Calculated properties

Within r²SCAN+rVV10 with HSE06 band edges, the CdTe(110)/InI(010) interface is found to have a valence offset (film less substrate) of -0.298 eV and a conduction offset (film less substrate) of -0.423 eV.
Within r²SCAN+rVV10 with HSE06 band edges, the Ca4P2O(101)/InSe(0001) (P63/mmc) interface is found to have a valence offset (film less substrate) of 0.462 eV and a conduction offset (film less substrate) of 1.38 eV.
the KF(100)/Gd2Ti2O7(100) interface was studied in r²SCAN+rVV10 with HSE06 band edges (remark: 4f levels left out), where its valence offset (film less substrate) equals -2.69 eV and its conduction offset (film less substrate) equals 1.22 eV.
Within r²SCAN+rVV10 with HSE06 band edges, P-3m1 Nd2O3(0001) on R-3m YOF(0001) (remark: 4f levels left out) is found to have a valence offset (film less substrate) of -0.272 eV and a conduction offset (film less substrate) of -1.66 eV.
Aea2 Si2CN4(100) on I-42d CuInSe2(110) was studied in r²SCAN+rVV10 with HSE06 band edges, where its valence offset (film less substrate) equals -1.40 eV and its conduction offset (film less substrate) equals 3.62 eV.
the CaO2(001)/ZnO(10-10) interface was studied in r²SCAN+rVV10 with HSE06 band edges, where its valence offset (film less substrate) equals 0.00476 eV and its conduction offset (film less substrate) equals 2.59 eV.
P42/mnm TiO2(110) on F-43m ZnTe(110) was studied in r²SCAN+rVV10 with HSE06 band edges, where its valence offset (film less substrate) equals -2.96 eV and its conduction offset (film less substrate) equals -1.62 eV.
the NaF(100)/Ca4As2O(001) interface was studied in r²SCAN+rVV10 with HSE06 band edges, where its valence offset (film less substrate) equals -5.82 eV and its conduction offset (film less substrate) equals 1.15 eV.
Within r²SCAN+rVV10 with HSE06 band edges, the GaSb(110)/BaPdS2(110) interface is found to have a valence offset (film less substrate) of 0.885 eV and a conduction offset (film less substrate) of 0.297 eV.
Within r²SCAN+rVV10 with HSE06 band edges, the P(010)/MoO3(100) interface is found to have a valence offset (film less substrate) of 3.03 eV and a conduction offset (film less substrate) of 0.215 eV.
Within r²SCAN+rVV10 with HSE06 band edges, the CaF2(110)/La2Si2O7(011) interface is found to have a valence offset (film less substrate) of -2.78 eV and a conduction offset (film less substrate) of -0.233 eV.
the Ca4P2O(001)/Si(100) interface, lattice match 3 was studied in r²SCAN+rVV10 with HSE06 band edges, where its valence offset (film less substrate) equals -0.622 eV and its conduction offset (film less substrate) equals 0.298 eV.
P-3m1 CaMg2N2(0001) on Fm-3m SrS(100) was studied in r²SCAN+rVV10 with HSE06 band edges, where its valence offset (film less substrate) equals 1.73 eV and its conduction offset (film less substrate) equals 1.62 eV.
Within r²SCAN+rVV10 with HSE06 band edges, the LiCl(100)/CdTe(110) interface is found to have a valence offset (film less substrate) of -2.72 eV and a conduction offset (film less substrate) of 3.88 eV.
Fm-3m MgSe(100) on I4/mmm Bi2O2Se(101) was studied in r²SCAN+rVV10 with HSE06 band edges, where its valence offset (film less substrate) equals 0.208 eV and its conduction offset (film less substrate) equals 1.80 eV.
Within r²SCAN+rVV10 with HSE06 band edges, the BaF2(111)/Y3TaO7(110) interface is found to have a valence offset (film less substrate) of -2.72 eV and a conduction offset (film less substrate) of 1.05 eV.
F-43m BAs(110) on R-3c Al2O3(01-12) was studied in r²SCAN+rVV10 with HSE06 band edges, where its valence offset (film less substrate) equals 4.72 eV and its conduction offset (film less substrate) equals -1.72 eV.
the PbF2(111)/InSiTe3(0001) interface was studied in r²SCAN+rVV10 with HSE06 band edges, where its valence offset (film less substrate) equals -2.11 eV and its conduction offset (film less substrate) equals 2.45 eV.
Within r²SCAN+rVV10 with HSE06 band edges, the NaF(100)/PdS(101) interface, lattice match 2 is found to have a valence offset (film less substrate) of -3.01 eV and a conduction offset (film less substrate) of 4.95 eV.
the ZnO(10-10)/MgI2(01-11) interface was studied in r²SCAN+rVV10 with HSE06 band edges, where its valence offset (film less substrate) equals -0.907 eV and its conduction offset (film less substrate) equals -2.52 eV.
the HfO2(010) (Pbca)/InPO4(011) interface was studied in r²SCAN+rVV10 with HSE06 band edges, where its valence offset (film less substrate) equals 0.573 eV and its conduction offset (film less substrate) equals 2.05 eV.
the hexagonal CuAlO2(11-20)/SnNb2O6(100) interface was studied in r²SCAN+rVV10 with HSE06 band edges, where its valence offset (film less substrate) equals 0.592 eV and its conduction offset (film less substrate) equals 1.61 eV.
Within r²SCAN+rVV10 with HSE06 band edges, the trigonal SiO2(10-10)/TeO3(01-12) interface is found to have a valence offset (film less substrate) of 0.122 eV and a conduction offset (film less substrate) of 4.84 eV.
the MgO2H2(0001)/hexagonal CuAlO2(10-10) interface was studied in r²SCAN+rVV10 with HSE06 band edges, where its valence offset (film less substrate) equals 0.256 eV and its conduction offset (film less substrate) equals 3.30 eV.